First-principles data

scandium aluminum oxide ScAlO$_{3}$ (R3, #146), R3 atomic arrangement with 62% mixed pairs / MACE-MPA-0 (machine-learned potential) / transverse speed of sound in a polycrystal: 4.980 km/s / elastic Debye temperature: 760.6 K; vs measured: ScAlO3 (perovskite, Pnma): transverse speed of sound 5.72 km/s (isotropic aggregate value)
R8 Si (R-3) / vdW-DF-C09 / transverse speed of sound in a polycrystal: 4.979 km/s / elastic Debye temperature: 620.7 K; vs measured: Si (Fd-3m): transverse speed of sound 5.84 km/s (approximate, anisotropic); Si (cubic, Fd-3m): Debye temperature 645 K (single crystal)
wurtzite AlSb (P63mc) / PBEsol / transverse speed of sound in a polycrystal: 2.578 km/s / elastic Debye temperature: 277.3 K; vs measured: AlSb (F-43m): transverse speed of sound 2.84 km/s; AlSb (zincblende, F-43m): Debye temperature 292 K (300 K)
strontium calcium zirconium oxide SrCaZr$_{2}$O$_{6}$ (Cmmm, #65) / PBE / transverse speed of sound in a polycrystal: 4.280 km/s / elastic Debye temperature: 589.0 K
Al$_{3}$PAsSb (P3m1, #156) / LDA / transverse speed of sound in a polycrystal: 3.314 km/s / elastic Debye temperature: 383.3 K
titanium niobium vanadium nitride TiNbVN$_{3}$ (C2/m, #12) / MACE-MPA-0 (machine-learned potential) / transverse speed of sound in a polycrystal: 4.134 km/s / elastic Debye temperature: 645.3 K
HfTaNbC3 (P-3m1), P-3m1 order with 33% unlike pairs / PET-OMat-S (machine-learned potential) / transverse speed of sound in a polycrystal: 3.949 km/s / elastic Debye temperature: 573.9 K
lithium silver oxide Li$_{3}$Ag$_{5}$O$_{4}$ (C2/m, #12) / PBEsol / transverse speed of sound in a polycrystal: 1.382 km/s / elastic Debye temperature: 191.9 K
SnSi$_{3}$O$_{8}$ (P2/m, #10) / r2SCAN / transverse speed of sound in a polycrystal: 5.779 km/s / elastic Debye temperature: 925.1 K
Sr2MnFeO6 (P4/mmm) / PBEsol / transverse speed of sound in a polycrystal: 4.289 km/s / elastic Debye temperature: 637.9 K
gallium aluminum nitride Ga$_{2}$AlN$_{3}$ (I$\bar{4}$m2, #119) / PBEsol / transverse speed of sound in a polycrystal: 4.582 km/s / elastic Debye temperature: 680.4 K
hafnium vanadium silicide HfVSi$_{2}$ (Pmmm, #47) / r2SCAN / transverse speed of sound in a polycrystal: 2.866 km/s / elastic Debye temperature: 386.4 K
indium aluminum nitride In$_{2}$AlN$_{3}$ (Immm, #71), using the Sc$_{2}$AlN$_{3}$ cell parameters / r2SCAN / transverse speed of sound in a polycrystal: 4.516 km/s / elastic Debye temperature: 684.4 K
Mg$_{3}$SSe$_{2}$ (Imm2, #44) / LDA / transverse speed of sound in a polycrystal: 2.437 km/s / elastic Debye temperature: 280.1 K
PbSi7C8 (Pm) / PBEsol / transverse speed of sound in a polycrystal: 5.779 km/s / elastic Debye temperature: 849.5 K
rubidium manganese antimonide RbMnSb (P4/nmm, #129), using the CsMnSb cell parameters / r2SCAN / transverse speed of sound in a polycrystal: 1.659 km/s / elastic Debye temperature: 165.9 K
InGaPAs (Pmm2, #25) / PBEsol / transverse speed of sound in a polycrystal: 2.693 km/s / elastic Debye temperature: 309.5 K
TiTaGe2 (Amm2) / PBEsol / transverse speed of sound in a polycrystal: 2.224 km/s / elastic Debye temperature: 295.2 K
Ga4PSb3 (Pmm2) / r2SCAN / transverse speed of sound in a polycrystal: 2.706 km/s / elastic Debye temperature: 299.5 K
indium gallium aluminum phosphide InGa$_{2}$Al$_{3}$P$_{6}$ (P31m, #157) / PBE / transverse speed of sound in a polycrystal: 3.644 km/s / elastic Debye temperature: 432.4 K
lead zirconium titanium oxide Pb$_{2}$ZrTiO$_{6}$ (R3m, #160) / r2SCAN / transverse speed of sound in a polycrystal: 2.011 km/s / elastic Debye temperature: 283.9 K
Mg$_{2}$Sb$_{3}$AsO$_{12}$ (Cmm2, #35) / PBEsol / transverse speed of sound in a polycrystal: 4.178 km/s / elastic Debye temperature: 624.4 K
InAlPAs (P3m1, #156) / PBEsol / transverse speed of sound in a polycrystal: 2.804 km/s / elastic Debye temperature: 322.6 K
magnesium manganese selenide MgMnSe$_{2}$ (P$\bar{4}$m2, #115) / PBE / transverse speed of sound in a polycrystal: 1.978 km/s / elastic Debye temperature: 224.3 K